DFT results

Ti2Pt2S4Te3Se, sheet by WC (remark: doubtful) -> D(E) averaged from about 0.2 eV below to about 0.2 eV above E_F 0.260 states/eV per atom